Within rev-vdW-DF2, the bond-breaking step SiH$_4$* → SiH$_3$* + H* on bromine-precovered molybdenum (110), 6.2 Br nm⁻² (lateral cell area: 1.12 nm²) (remark: this method missed its lab check on clean surfaces' barriers; an adsorbed state may be short-lived) is found to have a reverse barrier height, E$_b$,rev, from products at infinite separation on the surface of 0.85 eV.
The mean line of the regular N atoms inside the GaN in a stack of Si$_3$N$_4$/GaN(1-100) was studied in r²SCAN ΔSCF on HSE06 geometries (remark: one small model of the interface), where its E$_{VBM}$(GaN) − E$_{CL}$(N 1s), calibrated to one measured line equals 395.72 eV.
Within r²SCAN+rVV10, tetrakis(dimethylamido)hafnium adsorbed on a full inhibitor layer of 1,2,4-triazole (bound by triazole → C2H3N3*; 2.7 per nm²), less one molecule per cell, on clean W(110) surface (slab cell with a surface area of 1.48 nm²) is found to have a shortest Hf–N distance between the molecule and an inhibitor (Hf in the molecule, N in the inhibitor) of 2.45 Å, a shortest nitrogen–tungsten distance, from the molecule to the surface of 2.26 Å, a z(Hf, precursor) − z(top heavy atom, undisturbed layer) of 1.4 Å and a net Bader charge on the adsorbed molecule of -0.03 e.
Within r²SCAN+rVV10, TaI5 adsorbed on bare Cu(111) (coverage 1.14 per nm², intact) is found to have an adsorbate net charge from Bader analysis of -0.33 e and a work function change upon adsorption of 0.08 eV.
the initially bare GaAs(110) surface at HF coverage of 6.7 nm⁻² (A = 1.35 nm² per surface cell) was studied in r²SCAN+rVV10 (remark: from a provisional projection), where its mean ICOHP of the intact As–Ga back bonds before modification, for surface As bonded to 1 H of the added atoms equals -5.25 eV and its mean ICOHP of remaining arsenic–gallium back bonds after the modification at surface As attached to 1 added H equals -5.12 eV.
Within HSE06 on r²SCAN geometries, an O atom (bonded to 4 In at 2.08 to 2.42 Å) in a-In-Ga-O (cation ratio In:Ga = 3:1) (defect-free quenched configuration #3) (remark: such values missed their lab check; a learned potential made the glass) is found to have an electric quadrupole coupling constant C_Q of the O-17 nucleus of -3.42 MHz.
Within r²SCAN+rVV10, the reaction B-C + H2 → B-H + H-C of one molecule with one B-C bond in amorphous SiBCN with 8% H (modelled as Si28B24N54C8H10) (at one 1.64 Å bond picked for a low transition state, with the attacked B bonded to 1 N and 2 C, and the leaving C to 2 B and 2 Si at angles of 91°, 117° and 121° to the bond, with the molecule beside it, before it reacts) (remark: the glass is a bond-switching model) is found to have an internuclear distance r between the attacked boron and the leaving carbon of 1.64 Å, a B–H attack distance (target atom to the attacking atom of the molecule) of 5.02 Å, a distance between the attacking H of the molecule and the transferred H of 0.75 Å and a C(leaving)–H(transferred) distance of 5.34 Å.
An N atom (bonded to 2 C and Si, and to Zn of the surface; one of 2 alike) of intact adsorbed SiMe2(NMe2)2 on bare non-crystalline InGaZnO$_4$ (adsorption density 0.86 nm⁻²) was studied in HSE06 ΔSCF on r²SCAN+rVV10 geometries (remark: its lab check passed, but had no case like this; one small patch, and a learned potential made the glass), where its BE(N 1s) relative to E$_{vac}$ of the surface prior to adsorption (single-line experimental calibration) equals 405.92 eV.
Within transition-state theory on rev-vdW-DF2//r²SCAN+rVV10, the reaction Mo(CO)6 → MoC6O6(NH2)* (in which the surface's Si-N bond parts, with what it took from the surface in brackets) at a full inhibitor layer of benzenethiol (bound by PhSH + NH2* → C6H5S* + NH3; 3.4 per nm²) on amorphous Si3N4 with 4.3 NH2 and 4.3 NH per nm² (1.16 nm² cell, gas at 10 Pa) (remark: not checked against measurements; its edge-sharing tetrahedra may be unusually reactive; one patch of a glass that a learned potential made; the slab has a lower form; with estimated vibrations) is found to have a log10 of the first-order rate constant for reaction of the adsorbed species, in s⁻¹, at 250 °C of -16.3.
substitutional defect (OH)_Te in an unsupported 2H-MoTe$_2$ monolayer was studied in dielectric-dependent range-separated hybrid r²SCAN (remark: the defect holds the carrier little better than the perfect sheet does; such values missed their lab check), where its charge-state transition level (-/2-) referenced to the VBM equals 2.16 eV, its charge-state transition level (-/2-) under the CBM equals -0.25 eV and its vacuum-aligned ε(-1/-2) equals -3.24 eV.
an adlayer of CHC on the Si termination of NbSi$_2$(10-12) (lateral cell area: 1.53 nm²) was studied in rev-vdW-DF2 (remark: not checked against measurements; the surface itself rearranges; lies above a mixture of thinner and denser layers in rev-vdW-DF2), where its integral formation energy per adsorbate at 9.8 nm⁻², CH$_4$(g)/H$_2$(g) references equals 3.20 eV.
Within HSE06 on r²SCAN geometries (VASP), Sb on Si's site at the coherent twin boundary on (111) in Si in Fd-3m, cubic (+1 charge state, referenced to the corresponding site in the bulk) (remark: not checked against measurements) is found to have a site energy at 1.2 Å from the fault center (hexagonal stacking) of -0.041 eV and an E$_{seg}$ (cubic stacking, 2.0 Å from the fault midplane) of 0.000 eV.